Calculated properties

Pd3CuAgSb [No. 6]
functional: HISS
remark: doubtful: it includes the strain energy of another functional's geometry
mixing energy relative to Pd3Ag2Sb and Pd3Cu2Sb in the Cmmm structure: 17.67 meV atom⁻¹